Crystal; System; Theory; Al–C separation for the bond created by the reaction [Å]; Mayer bond order of the new Al–C bond made by the reaction
transition state of the gas-phase ligand exchange Ti(CH3)2Cp2 + AlCl3 → Ti(CH3)2CpCl + AlCpCl2; singlet path, step 2 of 2; ωB97X-D3(BJ); 2.11; 1.80
reactant complex (RC) for the ligand-exchange reaction Co(CH2CHCH2)(CO)3 + AlI3 → CoI(CO)3 + Al(CH2CHCH2)I2 in the gas phase; singlet; ωB97X-D3(BJ); 2.98; 0.07
reactant complex of the gas-phase ligand exchange Ru(MeCp)2 + AlCl3 → Ru(MeCp)Cl + Al(MeCp)Cl2; singlet; ωB97X-D3(BJ); 2.20; 0.54